Calculated properties

Compound; Symmetry; System; Theory; Remark; Result
TiNi2Pd3; Cmmm; -; r2SCAN + SOC; -; "magnetic anisotropy constant 0.14 MJ/m³; magnetic anisotropy energy 0.035 meV per magnetic atom"
LiTaO3; Pnma; Ta vacancy, in the growth that favours it most; r2SCAN with HSE06 band edges; -; formation energy with Fermi level in mid gap 4.45 eV
KCu2(SO4)2(OH)2; C2/m; -; r2SCAN; -; "other spins edge below the valence band top 0.12 eV; other spins edge above the conduction band bottom 0.10 eV"
chalcopyrite In0.5Ga0.5P; -; V_{In}^×, In-rich; r2SCAN; ends as P on In's site beside a vacancy of P; formation energy 4.38 eV
potassium fluoride (KF5); P-1; -; r2SCAN; -; hole mass (along b) 0.73 m_e
Pbca ZnSb(010)/P-43m Cu3TaTe4(110) heterointerface; -; -; r2SCAN+rVV10 with HSE06 band edges; this method missed its lab check; conduction offset (film less substrate) -0.38 eV
Co-Ni-Ir compound Co2NiIr2; P-1; -; r2SCAN; -; field gradient's asymmetry (Ni) 0.12
Ca-Ir-Pd-Sn compound CaIrPdSn2; P4/nmm; Mössbauer signal from 193Ir nuclei; r2SCAN; -; "quadrupole splitting (Ir) -0.29 mm/s; field gradient Vzz (Ir) -1.89 ×10²¹ V/m²; field gradient's asymmetry (Ir) 0.00"
lutetium carbodiimide; R-3c; at 300 K; r2SCAN; -; lattice thermal conductivity (c) 7.4 W/(m K)
SrPt2Zn9; I41/amd; -; r2SCAN; -; "field gradient Vzz (Pt) 14.3 ×10²¹ V/m²; field gradient's asymmetry (Pt) 0.55"
Pbca ZnSb(010)/R-3m RbTbS2(10-14) heterointerface; -; -; r2SCAN+rVV10 with HSE06 band edges; "4f levels left out; this method missed its lab check"; conduction offset (film less substrate) -0.60 eV
Sc-Pd-Ag-Au compound Sc4Pd2AgAu; R-3m; -; r2SCAN; -; "field gradient Vzz (Au) 2.64 ×10²¹ V/m²; field gradient's asymmetry (Au) 0.00; quadrupole coupling size (Au) 35.0 MHz; highest NQR line (Au) 17.5 MHz"
CdPtGeO5; C2/c; Sb_{Ge}, in equilibrium with the phases into which the crystal would decompose; r2SCAN with HSE06 band edges; further charges may be stable; formation energy with Fermi level in mid gap 2.44 eV
Fe(SO4)F; C2/c; at 600 K; r2SCAN+U; -; "median speed (heat carriers along the best direction) 2.7 km/s; median lifetime (heat carriers along the best direction) 2.3 ps"
La-Rh-Ir-Sn compound La3RhIr2Sn3; P-62m; -; r2SCAN; -; field gradient Vzz (Rh) 0.92 ×10²¹ V/m²
Ba-Sr-Ag compound Ba12SrAg5; Immm; -; r2SCAN; -; "field gradient Vzz (Sr) 2.12 ×10²¹ V/m²; field gradient's asymmetry (Sr) 0.20; quadrupole coupling size (Sr) 15.6 MHz; highest NQR line (Sr) 2.60 MHz"